{"compound": "As vacancy near the interface of Al0.25Ga0.75As strained in-plane to the GaAs(001) lattice", "system": "7.8 Å from interface 2 on the Al0.25Ga0.75As side, at a site with 1 Al and 3 Ga nearest neighbours", "method": "hybrid DFT (HSE06)", "remark": "one site in one model", "total spin magnetization in charge state +1 [Bohr magnetons]": 0.00, "shortest distance between neighbouring atoms across the vacancy, Al-Ga, charge state +1 [Å]": 2.99}
{"compound": "H-decorated V_O near the interface between Al2O3 and GaN(0001)", "system": "Ga-face (0001) GaN/a-Al2O3 interface 1, 1.1 Å into the Al2O3", "method": "hybrid DFT (HSE06)", "remark": "one site in one model; the passivant doesn't stay bonded at the defect", "total spin magnetization in charge state +3 [Bohr magnetons]": 0.00, "shortest bond distance from the H atom, to a neighbouring O, charge state +3 [Å]": 0.958, "Q(H) from IAO analysis, charge state +3 [e]": 0.39}
{"compound": "an N vacancy near the interface of pseudomorphic Al0.5Ga0.5N on GaN(0001)", "system": "3.5 Å into the Al0.5Ga0.5N from interface 1, the Ga face, (0001), of GaN against Al0.5Ga0.5N, at a site bonded to 2 Al + 2 Ga", "method": "hybrid DFT (HSE06)", "remark": "one site in one model", "total spin magnetization in charge state 0 [Bohr magnetons]": 1, "shortest distance between neighbouring atoms across the vacancy, Al-Ga, charge state 0 [Å]": 3.02, "Hirshfeld spin population of the most spin-polarized atom, Ga, charge state 0 [Bohr magnetons]": 0.21}
{"compound": "Ga-site vacancy close to the Al2O3/In0.5Ga0.5As(001) interface (As-terminated substrate)", "system": "at 5.4 Å into In0.5Ga0.5As off interface 1, the As-terminated In0.5Ga0.5As (001) upper face bordering Al2O3, with bonds to 4 As", "method": "hybrid DFT (HSE06)", "remark": "one site in one model; the defect moves or rebonds away from this site", "total spin magnetization in charge state +3 [Bohr magnetons]": 0.00, "shortest As···As separation across the vacancy, charge state +3 [Å]": 2.48}
{"compound": "oxygen-vacancy–nitrogen complex near the amorphous HfO2/amorphous SiO2 interface (model no. 2)", "system": "1.0 Å from interface 1 on the amorphous HfO2 side", "method": "hybrid DFT (HSE06)", "remark": "one site in one model", "total spin magnetization in charge state -1 [Bohr magnetons]": 0.00, "shortest bond distance from the N atom, to a neighbouring Hf, charge state -1 [Å]": 2.008, "Q(N) from IAO analysis, charge state -1 [e]": -0.86}
{"compound": "one O atom on free-standing graphene with a single C vacancy whose 3 rim atoms are replaced by N", "system": "at the transition state for passing through", "method": "rev-vdW-DF2 on r2SCAN+rVV10 geometries", "remark": "bonds of the sheet break open", "total spin moment Ms [Bohr magnetons]": 0.89}
{"compound": "a Si vacancy with 2 N in place of 2 C beside it near the interface of nitrided SiO2 on the polar faces of 4H-SiC", "system": "3.2 Å into the 4H-SiC from interface 1, the Si face, (0001), of 4H-SiC against nitrided SiO2", "method": "hybrid DFT (HSE06)", "remark": "one site in one model", "total spin magnetization in charge state -1 [Bohr magnetons]": 1, "Hirshfeld spin population of the most spin-polarized atom, C, charge state -1 [Bohr magnetons]": 0.57}
{"compound": "Ga_Si near the SiO2/GaN heterointerface on the polar faces", "system": "a-SiO2/GaN(0001) Ga-face, interface 1, 2.5 Å into the a-SiO2, site bonded to 4 O", "method": "hybrid DFT (HSE06)", "remark": "one site in one model", "total spin magnetization in charge state -1 [Bohr magnetons]": 0.00, "shortest bond distance from the Ga atom, to a neighbouring O, charge state -1 [Å]": 1.783, "Q(Ga) from IAO analysis, charge state -1 [e]": 1.22}
{"compound": "V_Ga close to the coherent Al0.25Ga0.75N/GaN(0001) heterointerface, Al0.25Ga0.75N strained to GaN", "system": "1.0 Å deep in GaN from interface 1, the Ga-polar (0001) face of GaN in contact with Al0.25Ga0.75N, 4-fold N coordinated", "method": "hybrid DFT (HSE06)", "remark": "one site in one model", "total spin magnetization in charge state 0 [Bohr magnetons]": 3, "shortest N···N separation across the vacancy, charge state 0 [Å]": 3.44, "Hirshfeld spin population of the most spin-polarized atom, N, charge state 0 [Bohr magnetons]": 0.69}
{"compound": "N_O near the a-SiO2/a-InGaZnO4 interface", "system": "site with 1 Ga, 1 In and 2 Zn neighbors in amorphous InGaZnO4, 3.0 Å away from interface 1", "method": "hybrid DFT (HSE06)", "remark": "one site in one model; its depth differs with its charge", "total spin magnetization in charge state +3 [Bohr magnetons]": 0.00, "shortest bond distance from the N atom, to a neighbouring O, charge state +3 [Å]": 1.414, "Q(N) from IAO analysis, charge state +3 [e]": -0.17}
{"compound": "substitutional Pt on the Si site with added H near the SiO2/Si(001) interface", "system": "d_int = 3.6 Å (in Si, from interface #1)", "method": "hybrid DFT (HSE06)", "remark": "one site in one model", "total spin magnetization in charge state 0 [Bohr magnetons]": 1, "Hirshfeld spin population of the most spin-polarized atom, Pt, charge state 0 [Bohr magnetons]": 0.25}
{"compound": "lone F atom on free-standing monolayer h-BN with a four-atom defect hole consisting of one N site and its three neighbouring sites", "system": "at the top of the permeation barrier", "method": "HSE06-D3(BJ) on r2SCAN+rVV10 geometries", "remark": "bonds of the sheet break open", "total spin moment Ms [Bohr magnetons]": 1, "computed E_gap(Γ) for a sheet supercell of 68 atoms [eV]": 2.01}
{"compound": "near-interfacial V_O center in the SiO2 (amorphous)/β-Ga2O3(-201) stack", "system": "3.8 Å into β-Ga2O3 from interface 2, site bonded to 3 Ga", "method": "hybrid DFT (HSE06)", "remark": "one site in one model", "total spin magnetization in charge state +1 [Bohr magnetons]": 1, "shortest Ga···Ga separation across the vacancy, charge state +1 [Å]": 2.83, "Hirshfeld spin population of the most spin-polarized atom, Ga, charge state +1 [Bohr magnetons]": 0.30}
{"compound": "missing Mo atom near the interface between an amorphous HfO2 overlayer and monolayer MoS2", "system": "in monolayer MoS2, 3.0 Å from interface 1, coordinated by 6 S", "method": "HSE06+D3(BJ)", "remark": "one site in one model; the carrier is trapped on other atoms nearby", "total spin magnetization in charge state -2 [Bohr magnetons]": 0.00, "shortest S···S separation across the vacancy, charge state -2 [Å]": 2.03}
{"compound": "an extra Ca atom in hydrogenated amorphous silicon, with 10% H", "system": "charge 0, mean over cells' lowest sites", "method": "DFT (r2SCAN)", "remark": "a learned potential made the glass", "total magnetization [Bohr magnetons]": 0.0}
{"compound": "an N dangling bond (backed by two Si and one Ga) with added F near the interface of Si3N4 on the polar faces of Al0.25Ga0.75N", "system": "1.1 Å into the amorphous Si3N4 from interface 1, the metal face, (0001), of Al0.25Ga0.75N against Si3N4", "method": "hybrid DFT (HSE06)", "remark": "one site in one model", "total spin magnetization in charge state 0 [Bohr magnetons]": 0.00, "shortest bond distance from the F atom, to a neighbouring N, charge state 0 [Å]": 1.443, "Q(F) from IAO analysis, charge state 0 [e]": -0.22}
{"compound": "one F atom on free-standing monolayer 1H-WSe2 with two Se vacancies, one in each face and as close as they can be", "system": "where it lands", "method": "rev-vdW-DF2 on r2SCAN+rVV10 geometries", "total spin moment Ms [Bohr magnetons]": 1}
{"compound": "N on O's site with added H near the interface of amorphous Al2O3 on amorphous In3GaZn2O8", "system": "6.9 Å into the amorphous In3GaZn2O8 from interface 1", "method": "hybrid DFT (HSE06)", "remark": "one site in one model", "total spin magnetization in charge state +1 [Bohr magnetons]": 1, "Hirshfeld spin population of the most spin-polarized atom, N, charge state +1 [Bohr magnetons]": 0.61}
{"compound": "In on As's site near the interface of HfO2 on In-terminated InAs(001)", "system": "1.1 Å into the InAs from interface 2, the lower cation-terminated (001) face of InAs against HfO2, at a site bonded to 4 In", "method": "hybrid DFT (HSE06)", "remark": "one site in one model", "total spin magnetization in charge state +4 [Bohr magnetons]": 0.00, "shortest bond distance from the In atom, to a neighbouring O, charge state +4 [Å]": 2.149, "Q(In) from IAO analysis, charge state +4 [e]": 0.70}
{"compound": "near-interfacial V_O in an amorphous La2O3/HfO2 bilayer, both layers amorphous", "system": "4.1 Å from interface 2 in a-HfO2, coordinated by 3 Hf", "method": "hybrid DFT (HSE06)", "remark": "one site in one model", "total spin magnetization in charge state +2 [Bohr magnetons]": 0.00, "shortest Hf···Hf separation across the vacancy, charge state +2 [Å]": 3.67}
{"compound": "an O vacancy with added Cl near the interface of amorphous La2O3 on amorphous SiO2", "system": "1.8 Å into the amorphous La2O3 from interface 1", "method": "hybrid DFT (HSE06)", "remark": "one site in one model", "total spin magnetization in charge state +1 [Bohr magnetons]": 0.00, "shortest bond distance from the Cl atom, to a neighbouring La, charge state +1 [Å]": 2.905, "Q(Cl) from IAO analysis, charge state +1 [e]": -0.35}
{"compound": "interstitial H near the interface of nitrided SiO2 on Si0.75Ge0.25(110) strained to Si", "system": "0.5 Å into the amorphous SiO2 from interface 1, bonded to 1 N at charge +1, bonded to 1 Si at charge -1", "method": "hybrid DFT (HSE06)", "remark": "one site in one model; the H stays a proton, with its electrons on the stack's own atoms", "total spin magnetization in charge state 0 [Bohr magnetons]": 1, "shortest bond distance from the H atom, to a neighbouring N, charge state 0 [Å]": 1.012, "Q(H) from IAO analysis, charge state 0 [e]": 0.31, "Hirshfeld spin population of the most spin-polarized atom, Si, charge state 0 [Bohr magnetons]": 0.40}
{"compound": "V_Si(H)_3 complex in the near-interface region of Si2N2O on Si(001)", "system": "d_int = 3.5 Å (in Si, from interface #1)", "method": "hybrid DFT (HSE06)", "remark": "one site in one model", "total spin magnetization in charge state 0 [Bohr magnetons]": 1, "Hirshfeld spin population of the most spin-polarized atom, Si, charge state 0 [Bohr magnetons]": 0.52}
{"compound": "a Si vacancy with added H near the interface of HfO2 on Si(001)", "system": "3.1 Å into the Si from interface 1, the upper (001) face of Si against HfO2", "method": "hybrid DFT (HSE06)", "remark": "one site in one model; the passivant doesn't stay bonded at the defect; the defect moves or rebonds away from this site; its depth differs with its charge", "total spin magnetization in charge state +1 [Bohr magnetons]": 0.00, "shortest bond distance from the H atom, to a neighbouring O, charge state +1 [Å]": 0.975, "Q(H) from IAO analysis, charge state +1 [e]": 0.37}
{"compound": "(V_N + H) near the interface of polar-oriented GaN with overlying Si3N4", "system": "Ga-face (0001) GaN/a-Si3N4 interface 1, 5.1 Å into the Si3N4", "method": "hybrid DFT (HSE06)", "remark": "one site in one model; the passivant doesn't stay bonded at the defect; its rebonding leaves an atom further out short of a bond; its depth differs with its charge", "total spin magnetization in charge state 0 [Bohr magnetons]": 0.00, "shortest bond distance from the H atom, to a neighbouring N, charge state 0 [Å]": 1.018, "Q(H) from IAO analysis, charge state 0 [e]": 0.31}
{"compound": "V_Ga close to the coherent In0.5Ga0.5As/InP(001) heterointerface, In0.5Ga0.5As strained to InP", "system": "interface 1, 2.3 Å into In0.5Ga0.5As, 4×As coordination", "method": "hybrid DFT (HSE06)", "remark": "one site in one model; the defect moves or rebonds away from this site", "total spin magnetization in charge state +1 [Bohr magnetons]": 0.00, "shortest As···As separation across the vacancy, charge state +1 [Å]": 2.48}
{"compound": "Ge dangling bond (backed by three O) after F addition, near the GeO2/Ge(110) interface", "system": "2.0 Å from interface 2 on the amorphous GeO2 side", "method": "hybrid DFT (HSE06)", "remark": "one site in one model", "total spin magnetization in charge state 0 [Bohr magnetons]": 0.00, "shortest bond distance from the F atom, to a neighbouring Ge, charge state 0 [Å]": 1.715, "Q(F) from IAO analysis, charge state 0 [e]": -0.52}
{"compound": "an O vacancy with added NH near the interface of amorphous Al2O3 on amorphous InGaZnO4", "system": "1.5 Å into the amorphous InGaZnO4 from interface 1", "method": "hybrid DFT (HSE06)", "remark": "one site in one model; the passivant doesn't stay bonded at the defect", "total spin magnetization in charge state +4 [Bohr magnetons]": 0.00}
{"compound": "vanadium on Ti's site in free-standing monolayer TiS3", "method": "hybrid DFT (HSE06)", "remark": "such sites, shapes and spins missed their lab check", "N_↑ − N_↓ (q = 0) [Bohr magnetons]": 1, "dNN(V–S), q = 0 [Å]": 2.44, "Bader charge of the V atom in charge state 0 [e]": 1.58, "N_↑ − N_↓ (q = -1) [Bohr magnetons]": 2, "dNN(V–S), q = -1 [Å]": 2.45, "Bader charge of the V atom in charge state -1 [e]": 1.51}
{"compound": "O interstitial near the interfaces of a HfO2/SiO2/Si(001) gate stack", "system": "0.1 Å into the amorphous SiO2 from interface 2, the first interface of SiO2 with HfO2, bonded to 1 Hf + 1 O + 1 Si at charge 0, bonded to 1 Hf + 1 Si at charge -2", "method": "hybrid DFT (HSE06)", "remark": "one site in one model; the defect moves or rebonds away from this site; its depth differs with its charge", "total spin magnetization in charge state -2 [Bohr magnetons]": 0.00, "shortest bond distance from the O atom, to a neighbouring Si, charge state -2 [Å]": 1.594, "Q(O) from IAO analysis, charge state -2 [e]": -0.84}
{"compound": "an O vacancy near the interface of Al2SiO5 on GaN(0001)", "system": "2.6 Å into the amorphous Al2SiO5 from interface 1, the Ga face, (0001), of GaN against Al2SiO5, at a site bonded to 2 Si", "method": "hybrid DFT (HSE06)", "remark": "one site in one model", "total spin magnetization in charge state 0 [Bohr magnetons]": 0.00, "shortest Si···Si separation across the vacancy, charge state 0 [Å]": 2.53}
{"compound": "W_Hf near the a-HfO2/a-InGaZn4O7 interface", "system": "0.6 Å from interface 1 in a-HfO2, coordinated by 5 O", "method": "hybrid DFT (HSE06)", "remark": "one site in one model", "total spin magnetization in charge state +1 [Bohr magnetons]": 1, "shortest bond distance from the W atom, to a neighbouring O, charge state +1 [Å]": 1.783, "Q(W) from IAO analysis, charge state +1 [e]": 1.77, "Hirshfeld spin population of the most spin-polarized atom, W, charge state +1 [Bohr magnetons]": 0.75}